compound	space group	theory	remark	result
W2V5Ti	I4/mmm	DFT (PBEsol)	without LO-TO splitting	top optical phonon 283 cm-1
NiCaCl6	R-3	hybrid DFT (HSE06)	-	calculated band gap 1.88 eV